Calculated properties

At the DD-PBE0 on HSE06 geometries level, Zn on Al's site next to Zn on Al's site in alpha-Al2O3 in R-3c (charge 0, spin 1, about Ci symmetry, nucleus: O with 3 Al at 1.85 to 1.93 Å and 1 Zn at 2.10 Å, 2.51 Å from the atom with the most spin, mean of 2 alike) (remark: HSE06, which gave the structure, may spread the hole too far) shows an isotropic ¹⁷O hyperfine constant A$_{iso}$ of -6.23 MHz, an anisotropic part b of the ¹⁷O hyperfine interaction (A∥ = a$_{iso}$ + 2b) of -5.36 MHz, a C$_{Q}$(¹⁷O) of 3.09 MHz and a spin density integrated over the atom's Voronoi cell of 0.064 electrons.
According to HSE06 hybrid DFT, the La$_\text{Hf}$–La$_\text{Hf}$ center in m-hafnium oxide (charge -1, spin 1/2, about C1 symmetry, nucleus: O with 2 Hf at 2.08 to 2.12 Å and 2 La at 2.38 to 2.39 Å, 2.52 Å from the atom with the most spin) (remark: this charge is never the stable one) has an isotropic ¹⁷O hyperfine constant A$_{iso}$ of -6.20 MHz, an anisotropic part b of the ¹⁷O hyperfine interaction (A∥ = a$_{iso}$ + 2b) of -8.05 MHz, a spin density integrated over the atom's Voronoi cell of 0.043 electrons, a net s-electron spin within the atom's projector augmented-wave sphere of 0.001 electrons and an integrated p spin density inside the atomic PAW sphere of 0.040 electrons.
According to r²SCAN on HSE06 geometries, the Ge$_\text{Zr}$–F$_\text{O}$ center in monoclinic zirconia in P2$_{1}$/c (charge 0, spin 1/2, on the O site with 3 Zr at a mean 2.09 Å, about C1 symmetry, nucleus: O with 3 Zr at 2.11 to 2.19 Å, 2.43 Å from the atom with the most spin) (remark: this charge is never the stable one; in a test radical the isotropic part was over 25% off the all-electron value) has an isotropic ¹⁷O hyperfine constant A$_{iso}$ of -35.6 MHz and an anisotropic part b of the ¹⁷O hyperfine interaction (A∥ = a$_{iso}$ + 2b) of -7.77 MHz.